transition-state theory on rev-vdW-DF2//r2SCAN+rVV10 run on OH-terminated amorphous SiO2 (4.1 OH nm⁻²), H2 adsorbed on a full inhibitor layer of butyltrihydroxysilane (bound by Si(nBu)(OH)3 + H* → SiC4H11O2* + H2O; 2.8 per nm²), surface cell area 1.45 nm², p = 10 Pa (remark: r2SCAN+rVV10 missed its lab check on layers' densities and losses; one patch of a glass that a learned potential made; the slab has a lower form) finished: log10 of the fractional coverage of physisorbed or chemisorbed intact molecules in equilibrium with the gas at 250 °C, not counting reactions = -7.4
transition-state theory on optB88-vdW//r2SCAN+rVV10 run on clean (111) facet of Cu, tricarbonyl(trimethylenemethane)ruthenium adsorbed on a full inhibitor layer of 1,3-diisopropylimidazol-2-ylidene (bound by IiPr → IiPr*; 1.3 per nm²), less one molecule per cell,, surface cell area 1.48 nm², p = 10 Pa (remark: not checked against measurements; with estimated vibrations) finished: log10 of the fractional coverage of physisorbed or chemisorbed intact molecules in equilibrium with the gas at 250 °C, not counting reactions = -8.5
transition-state theory on ωB97M-V//r2SCAN+rVV10 run on hydroxylated monoclinic ZrO2(-111), with 4.5 bridging OH per nm², carrying the product of O-H* + RuCpEt(CO)2 → O-RuEt(CO)2* + CpH, H2 adsorbed, 1.33 nm² cell, gas at 10 Pa (remark: not checked against measurements; the reference surface relaxed to a lower form) finished: log10 of the fractional coverage of physisorbed or chemisorbed intact molecules in equilibrium with the gas at 250 °C, not counting reactions = -7.3
transition-state theory on HSE06-D3(BJ)//r2SCAN+rVV10 run on OH-terminated amorphous HfO2 (6.7 OH nm⁻²), trichloro(cyclopentadienyl)hafnium adsorbed on a full inhibitor layer of aniline (bound by aniline + OH* → C6H6N* + H2O; 4.2 per nm²), less one molecule per cell,, surface cell area 1.19 nm², p = 10 Pa (remark: not checked against measurements; one patch of a glass that a learned potential made; with estimated vibrations) finished: log10 of the fractional coverage of physisorbed or chemisorbed intact molecules in equilibrium with the gas at 250 °C, not counting reactions = -5.8